r2SCAN predicts that K3H2Br [P-3m1, #164] has a lowest optical phonon at the zone centre (negative if imaginary) of 60.40 cm⁻¹, a mean electronic relative permittivity of 2.547, a long-wavelength refractive index (mean over directions) of 1.596 and a birefringence (extraordinary less ordinary index) of 0.001.